Sr4MgSi2N6 (Fddd, #70) by r2SCAN → E_f -1.24 eV/atom
barium iron sulfide Ba2FeS3 (Pnma, #62) by r2SCAN+rVV10 → E_f -1.84 eV/atom